First-principles data

Task: estimate the HSE06 hybrid DFT result for the Si_2Ge≡Ge• dangling bond with added Cl, near the SiO2/relaxed Si0.75Ge0.25(001) interface (0.9 Å from interface 1 on the Si0.75Ge0.25 side) (remark: one site in one model; shallow levels aren't counted; a lower structure may be missing).
Answer: stable charge across the gap of Si0.75Ge0.25 0.00 e